Computed values

When trigonal Co3Fe2Ge (P-3m1, No. 164) ([0001] axis strained uniaxially by -1%) is calculated with PBEsol, the lowest zone-center optical phonon frequency (negative if imaginary) is 157.5 cm⁻¹.
When tetragonal GaHg2AgTe4 (I-42m, No. 121) is calculated with LDA, the lowest zone-center optical phonon frequency (negative if imaginary) is 18.41 cm⁻¹.
When tetragonal Cu8Ru (I4/mmm, No. 139) is calculated with MACE-MPA-0 (machine-learned potential), the lowest zone-center optical phonon frequency (negative if imaginary) is 122.5 cm⁻¹.
When Ti2VAlC2 (P63mc) is calculated with PET-OMat-S (machine-learned potential), the lowest zone-center optical phonon frequency (negative if imaginary) is 75.05 cm⁻¹.
When tetragonal LiHfSc2 (P4/mmm, No. 123) is calculated with HSE06, the lowest zone-center optical phonon frequency (negative if imaginary) is 124.2 cm⁻¹.
We ran r2SCAN+D3(BJ) on monoclinic AgNaF2 (P21/m, No. 11) and found that its lowest zone-center optical phonon frequency (negative if imaginary) is 66.03 cm⁻¹, its mean electronic dielectric constant ε_∞ is 2.893 and its orientationally averaged refractive index in the long-wavelength limit is 1.701.
When Ti4Mn (I4/m) (on the lattice of Ti4Mo) is calculated with r2SCAN, the lowest zone-center optical phonon frequency (negative if imaginary) is 45.26 cm⁻¹.
We ran PET-MAD-S 1.6 (machine-learned potential) on MgAg2Al2 (C2/m) (+3.6% biaxial strain in the (001) plane, other dimensions held) and found that its lowest zone-center optical phonon frequency (negative if imaginary) is 62.47 cm⁻¹.
We ran r2SCAN on orthorhombic Ga6InP7 (Imm2, No. 44) ((001)-plane biaxial strain: +0.8%) and found that its lowest zone-center optical phonon frequency (negative if imaginary) is 61.54 cm⁻¹, its mean electronic dielectric constant ε_∞ is 9.525 and its orientationally averaged refractive index in the long-wavelength limit is 3.086.
We ran r2SCAN on orthorhombic hafnium digermanide (Cmcm, No. 63) ((001)-plane biaxial strain: +1.5%) and found that its lowest zone-center optical phonon frequency (negative if imaginary) is 70.43 cm⁻¹.
We ran HSE06 on trigonal TiSi2C3 (P3m1, No. 156) (constrained to the TaSi2C3 lattice) and found that its lowest zone-center optical phonon frequency (negative if imaginary) is 142.5 cm⁻¹.
When tetragonal Cr3Sr2As2O2 (I-4m2, No. 119) (at p = 12 GPa) is calculated with r2SCAN, the lowest zone-center optical phonon frequency (negative if imaginary) is 115.6 cm⁻¹.
When hexagonal Nb3Ta2HfN6 (P-6m2, No. 187) is calculated with PBEsol, the lowest zone-center optical phonon frequency (negative if imaginary) is 71.52 cm⁻¹, the e-ph resistivity at 300 K (I ∥ ab) is 20.66 micro-ohm cm, the λ_e-ph is 0.203 and the electron MFP at 300 K is 11.90 nm.
We ran r2SCAN on L12 MgPt3 and found that its lowest zone-center optical phonon frequency (negative if imaginary) is 117.0 cm⁻¹.
We ran PBEsol on tetragonal Li2RbCsS2 (P4mm, No. 99) and found that its lowest zone-center optical phonon frequency (negative if imaginary) is 66.15 cm⁻¹, its mean electronic dielectric constant ε_∞ is 4.114, its orientationally averaged refractive index in the long-wavelength limit is 2.028 and its double refraction (n_e − n_o) is -0.047.
When orthorhombic ordered Cd0.5Zn0.5Te (Pmm2, No. 25) is calculated with HSE06, the lowest zone-center optical phonon frequency (negative if imaginary) is 29.50 cm⁻¹.
We ran GFN1-xTB (tight binding) on trigonal CGe2Si5 (P3m1, No. 156) and found that its lowest zone-center optical phonon frequency (negative if imaginary) is 56.93 cm⁻¹.
We ran r2SCAN+D3(BJ) on cubic monocalcium aluminate (Fd-3m, No. 227) and found that its lowest zone-center optical phonon frequency (negative if imaginary) is 235.2 cm⁻¹, its mean electronic dielectric constant ε_∞ is 3.140, its orientationally averaged refractive index in the long-wavelength limit is 1.772 and its double refraction (n_e − n_o) is 0.000. As measured, CaAl2O4 (P21/c) has a refractive index of 1.643 (at 589 nm) and a size of the birefringence of 0.02 (single crystal, at 589 nm).
When tetragonal YSbO2F2 (P-4m2, No. 115) is calculated with SevenNet-0 (machine-learned potential), the lowest zone-center optical phonon frequency (negative if imaginary) is -128.7 cm⁻¹.
When tetragonal GaAl2CuLa (I4mm, No. 107) ((001)-plane biaxial strain: +3%) is calculated with r2SCAN, the lowest zone-center optical phonon frequency (negative if imaginary) is 97.99 cm⁻¹.
We ran HSE06 on tetragonal WTaGeSi3 (P4mm, No. 99) and found that its lowest zone-center optical phonon frequency (negative if imaginary) is 141.1 cm⁻¹.
We ran PET-OMAD-S+D3(BJ) (machine-learned potential) on rutile SnO2 (P42/mnm) (+2% biaxial strain in the (100) plane) and found that its lowest zone-center optical phonon frequency (negative if imaginary) is 142.0 cm⁻¹.
When rhombohedral Ga3GdO6 (R3, No. 146) ([0001] axis strained uniaxially by -2.4%) is calculated with r2SCAN, the lowest zone-center optical phonon frequency (negative if imaginary) is 124.7 cm⁻¹.
We ran r2SCAN on monoclinic hafnium oxide and found that its lowest zone-center optical phonon frequency (negative if imaginary) is 116.1 cm⁻¹, its directionally averaged lattice thermal conductivity κ_L at 300 K is 12.80 W m⁻¹ K⁻¹ and its orientation-averaged phonon thermal conductivity at 300 K for isotopically pure material is 12.85 W m⁻¹ K⁻¹. In experiments on HfO2 (P21/c), the thermal conductivity is 1.14 W/(m K) (monoclinic).
When tetragonal GaW2 (I4/mcm, No. 140) is calculated with PBEsol, the lowest zone-center optical phonon frequency (negative if imaginary) is 89.44 cm⁻¹.
When rhombohedral RhLiSe2 (R3m, No. 160) is calculated with PET-MAD-S 1.6+D3(BJ) (machine-learned potential), the lowest zone-center optical phonon frequency (negative if imaginary) is 151.2 cm⁻¹.
When trigonal CaRbSbBr6 (P312, No. 149) is calculated with r2SCAN, the lowest zone-center optical phonon frequency (negative if imaginary) is 21.28 cm⁻¹.
When cubic AlTl2AgF6 (Fm-3m, No. 225) is calculated with PBEsol, the lowest zone-center optical phonon frequency (negative if imaginary) is -27.29 cm⁻¹.
When trigonal ZrHf2S4Se2 (P3m1, No. 156) is calculated with r2SCAN+D3(BJ), the lowest zone-center optical phonon frequency (negative if imaginary) is 19.25 cm⁻¹.
We ran PET-OMat-S (machine-learned potential) on Cd3HgS3Se (R3m) and found that its lowest zone-center optical phonon frequency (negative if imaginary) is 33.80 cm⁻¹, its directionally averaged lattice thermal conductivity κ_L at 300 K is 2.749 W m⁻¹ K⁻¹, its phonon thermal conductivity perpendicular to the c-axis at 300 K is 2.702 W m⁻¹ K⁻¹, its lattice thermal conductivity κ_L along c at 300 K is 2.842 W m⁻¹ K⁻¹ and its orientation-averaged phonon thermal conductivity at 300 K for isotopically pure material is 2.778 W m⁻¹ K⁻¹.
When cubic ZnMgGe (F-43m, No. 216) is calculated with HSE06, the lowest zone-center optical phonon frequency (negative if imaginary) is 172.8 cm⁻¹.
When rhombohedral BiAlCd2O6 (R3, No. 146) is calculated with SevenNet-l3i5 (machine-learned potential), the lowest zone-center optical phonon frequency (negative if imaginary) is 80.13 cm⁻¹.